Calculated properties

transition-state theory on RPBE//r2SCAN+rVV10 run on NH2/NH-terminated β-Si3N4(0001) (6.0 NH2 nm⁻², 6.0 NH nm⁻²), reaction N-HfCl3* + NH3 + NH3 → N-HfCl2(NH2)* + NH3·HCl (co-reactant's ligand exchange; following N-H* + HfCl4 → N-HfCl3* + HCl; the grafted Hf is bonded to one N and three NH2 of the surface), slab model with a 1.50 nm² lateral cell (remark: r2SCAN+rVV10 missed its lab check on barriers; the products lie above the transition state) finished: lg(k/s⁻¹), adsorbed state → TS, at 100 °C = -1.9, lg(k/s⁻¹), adsorbed state → TS, at 200 °C = 0.7, lg(k/s⁻¹), adsorbed state → TS, at 300 °C = 2.3
transition-state theory on r2SCAN+rVV10 run on otherwise clean Si(001)-(2×1) surface, reaction AsH* → As* + H* (decomposition of an adsorbed fragment; the group's H moves to a surface Si atom that is three or more bonds from its site) bridging neighbouring atoms of two dimers in one row (Si and Si), slab model with a 2.36 nm² lateral cell (remark: this method missed its lab check on barriers; the path was followed in a higher electronic state; the reference surface relaxed to a lower form) finished: lg(k/s⁻¹) at 400 °C = 2.6, lg(k/s⁻¹) at 600 °C = 5.1, lg(k/s⁻¹) at 800 °C = 6.7, lg(k/s⁻¹) at 1000 °C = 7.7
transition-state theory on rev-vdW-DF2//r2SCAN+rVV10 run on α-cristobalite SiO2(101) with 4.9 single Si-OH groups per nm², etch step (*O)3Si(OH) + HF(g) + HF(g) → (*O)2SiF(OH) + *OH + HF(g) (HF breaking the Si-O back bond, with a second HF as the proton's relay), periodic surface cell, 1.63 nm² in area (remark: r2SCAN+rVV10 missed its lab check on barriers) finished: log10 of the rate coefficient in s⁻¹ for crossing the activation barrier from the adsorbed state, 25 °C = -10.0, log10 of the rate coefficient in s⁻¹ for crossing the activation barrier from the adsorbed state, 250 °C = -0.5, log10 of the rate coefficient in s⁻¹ for crossing the activation barrier from the adsorbed state, 600 °C = 4.5
transition-state theory on RPBE//r2SCAN+rVV10 run on hydroxylated β-Ga2O3(010), with 5.8 terminal OH and 5.8 bridging OH per nm², reaction (O)2GaEt* + H2O → (O)2Ga(OH)* + C2H6 (co-reactant's ligand exchange; following O-H* + GaEt3 → O-GaEt2* + C2H6 and then O-H* + O-GaEt2* → (O)2GaEt* + C2H6; the grafted Ga is bonded to two O and two OH of the surface), 1.37 nm² cell (remark: r2SCAN+rVV10 missed its lab check on barriers; a higher saddle may lie on the way; the barrier may be largely the molecule's release from another site) finished: lg(k/s⁻¹), adsorbed state → TS, at 400 °C = 2.1
transition-state theory on ωB97M-V//r2SCAN+rVV10 run on hydroxylated HfO2 (monoclinic) (-111), 2.3 terminal + 2.3 bridging OH/nm^2, reaction O-H* + Sn(NMe2)4 → O-Sn(NMe2)3* + HNMe2 (first ligand exchange), slab model with a 1.31 nm² lateral cell (remark: r2SCAN+rVV10 missed its lab check on barriers) finished: lg(k/s⁻¹), adsorbed state → TS, at 100 °C = 11.8, lg(k/s⁻¹), adsorbed state → TS, at 200 °C = 12.0, lg(k/s⁻¹), adsorbed state → TS, at 300 °C = 12.2
transition-state theory on ωB97M-V//r2SCAN+rVV10 run on Ge(100)-(2×1) with H-Ge-Ge-H surface dimers, reaction Ge-H* + Hf(NMe2)4 → Ge-Hf(NMe2)3* + HNMe2 (ligand exchange on a hydrogen-ended surface), slab model with a 1.28 nm² lateral cell (remark: not checked against measurements) finished: lg(k/s⁻¹), adsorbed state → TS, at 100 °C = 5.9, lg(k/s⁻¹), adsorbed state → TS, at 200 °C = 7.3, lg(k/s⁻¹), adsorbed state → TS, at 300 °C = 8.3, lg(k/s⁻¹), adsorbed state → TS, at 400 °C = 8.9
transition-state theory on r2SCAN+rVV10 run on otherwise clean 1 ML Ge/Si(001)-(2×1), reaction PHC(CH3)3* → PC(CH3)3* + H* (decomposition of an adsorbed fragment; the group's H moves to a surface Ge atom that is three or more bonds from its site, and its P atom bonds to a surface Ge atom that is two bonds from its site) at the two atoms of one dimer (Ge-PHC(CH3)3 and Ge-H), slab model with a 2.36 nm² lateral cell (remark: this method missed its lab check on barriers) finished: lg(k/s⁻¹) at 400 °C = 3.6, lg(k/s⁻¹) at 600 °C = 5.7, lg(k/s⁻¹) at 800 °C = 7.1, lg(k/s⁻¹) at 1000 °C = 8.0
transition-state theory on rev-vdW-DF2//r2SCAN+rVV10 run on Co(0001) clean surface, reaction Ru(dmbd)(CO)3 → Ru(dmbd)(CO)2* + CO* (dissociative adsorption; dmbd = 2,3-dimethylbutadiene), slab model with a 0.84 nm² lateral cell (remark: r2SCAN+rVV10 missed its lab check on barriers) finished: lg(k/s⁻¹), adsorbed state → TS, at 100 °C = 11.7, lg(k/s⁻¹), adsorbed state → TS, at 200 °C = 12.0